{"formula": "ZnAgAuPt", "sg": "P4mm", "xc": "DFT-LDA", "DOS within ~0.4 eV of EF [states/eV per atom]": 0.286}
{"formula": "CoTa4P", "sg": "P4/mcc", "case": "C_P, 1 of 4 replaced", "xc": "DFT (PBEsol)", "energy of substitution [eV]": 2.54}
{"formula": "Al3ZnSc2", "sg": "P6_3/mmc", "case": "(10-10) slab, t_film = 4.6 Å", "xc": "r2SCAN meta-GGA", "remark": "doubtful", "DOS within ~0.2 eV of EF [states/eV per atom]": 0.897}
{"formula": "Zn6Ag5Au", "sg": "Cmmm", "xc": "HSE06 hybrid DFT", "DOS within ~0.4 eV of EF [states/eV per atom]": 0.216}
{"formula": "TiGe3O8", "sg": "P2/m", "case": "V_O^{0} (site 4 of 4), 48-atom host supercell", "xc": "HSE06 hybrid DFT", "calculated largest energy gap near the Fermi level [eV]": 2.354, "calculated HOMO-LUMO energy gap ΔEHL [eV]": 2.354}
{"formula": "Ti4Nb3", "sg": "I4/mmm", "case": "(110) surface, 4.6 Å film", "xc": "r²SCAN+D3(BJ)", "surface energy γ [J/m2]": 2.38}
{"formula": "PdEuGe3", "sg": "I4mm", "xc": "HSE06 hybrid DFT", "maximum atom-resolved spin moment [μ_B]": 6.944}
{"formula": "Sn3Se4", "sg": "C2/m", "case": "(110) surface, 11.5 Å film", "xc": "DFT-LDA", "remark": "doubtful: it includes the strain energy of another functional's geometry", "surface energy γ [J/m2]": 0.50}
{"formula": "Ni4PtFeMn4", "sg": "P4mm", "xc": "r2SCAN meta-GGA", "net spin moment [μ_B/atom]": 2.20}
{"formula": "Ag7Cu2", "sg": "C2/m", "case": "neutral Cu-on-Ag antisite (site 2 of 4), 36-atom cell, Cu-rich", "xc": "MACE-MPA-0 (machine-learned potential)", "E_form [eV]": 0.43}
{"formula": "AlAg2BaSe4", "sg": "I222", "case": "(001) slab, t_film = 12.0 Å", "xc": "HSE06 hybrid DFT", "work function [eV]": 5.97}
{"formula": "Ga3InZn4La2", "sg": "P-4m2", "case": "V_Zn^{0} (site 1 of 3), 30-atom host supercell", "xc": "BEEF-vdW", "DOS within ~0.4 eV of EF [states/eV per atom]": 0.381}
{"formula": "CaRh3Ga2", "sg": "P6/mmm", "case": "Pb substituting for Ga, 1 in 12", "xc": "DFT (PBEsol)", "DOS within ~0.4 eV of EF [states/eV per atom]": 0.596}
{"formula": "NbTeSeI2", "sg": "C2/m", "xc": "MACE-MPA-0+D3(BJ) (machine-learned potential)", "lowest optical-branch frequency at the BZ center (negative for an imaginary mode) [1/cm]": 47.54}
{"formula": "AlBaAsPO8", "sg": "P3m1", "xc": "r2SCAN meta-GGA", "θD from elastic constants [K]": 437.4}
{"formula": "Bi3Sn3Cu5Au", "sg": "P3m1", "case": "Ni_Cu (site 1 of 5), 1 of 15 replaced", "xc": "r2SCAN meta-GGA", "DOS within ~0.4 eV of EF [states/eV per atom]": 0.392}
{"formula": "GaSiSn2Bi2", "sg": "Pm", "xc": "DFT (PBEsol)", "volume [Å3/atom]": 24.5}
{"formula": "Au7Ag3Sn2", "sg": "P2/m", "case": "In substituting for Sn, 1 in 4", "xc": "DFT (PBEsol)", "energy of substitution [eV]": -0.14}
{"formula": "Ti2NbSn", "sg": "P42/mmc", "case": "As substituting for Sn, 1 in 8", "xc": "DFT (PBEsol)", "energy of substitution [eV]": -0.77}
{"formula": "MnFe2Si", "sg": "Fm-3m", "case": "Zn substituting for Mn, 1 in 8", "xc": "DFT (PBEsol)", "a-axis lattice constant [Å]": 5.522, "average of the 8 shortest interatomic distances from the doping site [Å]": 2.428, "relative change in volume per atom [%]": 0.111}
{"formula": "MoNbTa2Se8", "sg": "Imm2", "case": "Ta_i^{0}, 24-atom host supercell", "xc": "DFT-LDA", "remark": "doubtful: the cells may differ in a second way, such as a distortion that only some of them made, so their differences needn't come from the stated change", "DOS within ~0.4 eV of EF [states/eV per atom]": 0.448}
{"formula": "PdCoSb2", "sg": "P-3m1", "xc": "r2SCAN meta-GGA", "DOS within ~0.2 eV of EF [states/eV per atom]": 0.571, "average vF [10⁵ m/s]": 5.321}
{"formula": "Ag3PTe4", "sg": "Pmn2_1", "case": "(110) slab, t_film = 11.3 Å", "xc": "BLYP", "valence band maximum below the vacuum level [eV]": 4.69}
{"formula": "ZnSr2NAs", "sg": "P2_1/m", "case": "(100) slab, t_film = 13.0 Å", "xc": "HSE12s", "electron affinity (EA) [eV]": 1.49}
{"formula": "AlScY2N4", "sg": "I-4", "xc": "r2SCAN meta-GGA", "E_form [eV per atom]": -1.61}
{"formula": "MnGe2", "sg": "I4/mcm", "xc": "DFT-LDA", "DOS within ~0.4 eV of EF [states/eV per atom]": 0.751, "electron spin polarization in an energy window around EF [%]": 7.53, "maximum atom-resolved spin moment [μ_B]": 1.519}
{"formula": "Sr2RaF6", "sg": "I4/mmm", "case": "(100) slab, t_film = 8.4 Å", "xc": "HSE06 hybrid DFT", "valence band maximum below the vacuum level [eV]": 7.84}
{"formula": "Ba2SiTe4", "sg": "P21/m", "case": "Sr substituting for Ba (site 2 of 2), 1 in 8", "xc": "evGW0@r²SCAN", "calculated largest energy gap near the Fermi level [eV]": 2.266, "calculated HOMO-LUMO energy gap ΔEHL [eV]": 2.266}
{"formula": "NiMoSrP2", "sg": "I-4m2", "case": "Ni_i^{0}, 25-atom host supercell", "xc": "DFT-LDA", "DOS within ~0.4 eV of EF [states/eV per atom]": 0.538}
{"formula": "Pt2FeZr5", "sg": "Pbam", "case": "(100) slab, t_film = 7.2 Å", "xc": "r2SCAN meta-GGA", "surface energy γ [J/m2]": 1.52}
{"formula": "TlOsO3", "sg": "R-3", "case": "(11-20) slab, t_film = 5.4 Å", "xc": "r2SCAN meta-GGA", "remark": "doubtful: it includes the strain energy of another functional's geometry", "surface energy γ [J/m2]": 0.47}
{"formula": "In6TeS3Se2", "sg": "Cm", "case": "two-dimensional (2D) nanosheet, N = 2 layers", "xc": "DFT-LDA", "remark": "doubtful", "valence band maximum below the vacuum level [eV]": 5.92}